transition-state theory on optB88-vdW//r²SCAN+rVV10 gives the reaction Ru(tmm)(CO)3 → Ru(tmm)(CO)2* + CO (Ru(tmm)(CO)3 = tricarbonyl(trimethylenemethane)ruthenium) at a full inhibitor layer of acetic acid (bound by AcOH + OH* → C2H3O2* + H2O; 4.1 per nm²), less one molecule per cell, on a-TiO$_2$ with a surface OH coverage of 4.1 per nm² (1.46 nm² supercell, gas pressure 10 Pa) (remark: not checked against measurements; from a constrained structure, not a true saddle; one patch of a glass that a learned potential made; with estimated vibrations) a log10[k(250 °C)/s⁻¹] for the adsorbed precursor state reacting of -3.5.

transition-state theory on ωB97M-V//r²SCAN+rVV10 gives the reaction N-H* + Ru(PhEt)(Et-chd) → N-Ru(Et-chd)(PhEt·H)* (Ru(PhEt)(Et-chd) = (1-ethyl-1,4-cyclohexadiene)(ethylbenzene)ruthenium) on amorphous Si3N4 with 4.3 NH2 and 4.3 NH per nm² (1.16 nm² cell, gas at 10 Pa) (remark: r2SCAN+rVV10 missed its lab check on sticking probabilities; a lower path may exist; crowded by its periodic images; its edge-sharing tetrahedra may be unusually reactive; one patch of a glass that a learned potential made; the adsorbed and transition states count from slightly different forms of the surface; the reference surface relaxed to a lower form; the slab has a lower form; with estimated vibrations) a log10[k(250 °C)/s⁻¹] for the adsorbed precursor state reacting of -10.5.